- As1 Ba3 Na3 Sb2, (10-10) surface slab, with a thickness of about 7 Å, orientation given in the ordered crystal's own axes: DFT-PBEsol CBM depth below vacuum 2.64 eV
- CaZn4Si3 in P4/mmm: SCAN+rVV10 near-Fermi-level density of states (DOS, window half-width ≈ 0.4 eV) 0.187 states/eV per atom
- MgLa2Rh3Ge4 in P-4m2, K substituting for La, 1 in 8: vdW-DF2 near-Fermi-level density of states (DOS, window half-width ≈ 0.4 eV) 0.639 states/eV per atom
- monoclinic Fe4 Ni8 Y1 in C2/m, no. 12, neutral V_Ni center (14-fold site), 26-site supercell, all Δμ = 0 relative to the elemental phases: N12 (remark: doubtful: it includes the strain energy of another functional's geometry) defect formation enthalpy ΔH_f 2.12 eV